Simulation summary

A substitutional Sr impurity at the Zr site (Sr(Zr)) in HfZrO4 (hafnium zirconium oxide) (P-1) (chemically ordered alloy) was studied in HSE06 hybrid DFT (remark: this charge state isn't settled), where its shortest Sr–O separation, defect charge +2 equals 2.24 Å and its magnitude of the Sr displacement from its lattice site for defect charge +2 equals 0.12 Å.